Calculated properties

At the LDA level, Lu₂AgTl in #225 shows a mean density of states in a window of roughly ±0.4 eV centred on EF of 0.702 states/eV per atom.

According to SCAN, CoNi₃Si₈ in #47 has a mean density of states in a window of roughly ±0.4 eV centred on EF of 0.165 states/eV per atom.

According to r²SCAN, neutral interstitial N in hexagonal Ta₅Si₃ in #193 (supercell of 32 atoms) has a mean density of states in a window of roughly ±0.4 eV centred on EF of 0.434 states/eV per atom.

At the PBE+D3(BJ) level, P at the S position in NbSnS₂Se₂ in #10 (1 of 8 replaced) shows a mean density of states in a window of roughly ±0.4 eV centred on EF of 0.352 states/eV per atom.

According to r²SCAN, O at the N position (site 1 of 3) in Ti₄NbC₂N₃ in #160 (8.33% O substitution) has a mean density of states in a window of roughly ±0.4 eV centred on EF of 0.361 states/eV per atom.

At the revPBE level, Ge substituting for Si (8-fold site) in BaIn4Si3 in P4/mmm (16.7% Ge) shows a mean density of states in a window of roughly ±0.4 eV centred on EF of 0.481 states/eV per atom.

At the AM05 level, a neutral Al vacancy in Ti2AlC MAX phase in P63/mmc (32-atom cell) shows a mean density of states in a window of roughly ±0.4 eV centred on EF of 0.520 states/eV per atom.

According to PBEsol, BaSrHf6O12 in R3m has a mean density of states in a window of roughly ±0.4 eV centred on EF of 0.472 states/eV per atom.